{"formula": "P on Si's site near the interface of Si4O5N2 on Si(001)", "case": "1.0 Å into the Si from interface 1", "xc": "HSE06 hybrid DFT", "remark": "one site in one model; shallow levels aren't counted", "defect charge stable across the Si bandgap [e]": 1}
{"formula": "Si dangling bond (backed by three O) with added NH2 near the interface of nitrided SiO2 on Si(001)", "case": "5.9 Å into the amorphous SiO2 from interface 1", "xc": "r2SCAN meta-GGA", "remark": "one site in one model; shallow levels aren't counted; a lower structure may be missing", "defect charge stable across the Si bandgap [e]": 0.00}
{"formula": "interstitial O near the interfaces of HfO2 over SiO2 on Si(110)", "case": "3.3 Å into the Si from interface 1, the upper (110) face of Si against SiO2, bonded to 2 Si at charge 0", "xc": "HISS", "remark": "one site in one model; shallow levels aren't counted", "defect charge stable across the Si bandgap [e]": 0.00}
{"formula": "V_O + H near the HfO2/Si(001) interface", "case": "1.1 Å into the amorphous HfO2 from interface 1, the upper (001) face of Si against HfO2", "xc": "r2SCAN meta-GGA", "remark": "one site in one model; shallow levels aren't counted", "defect charge stable across the Si bandgap [e]": 1}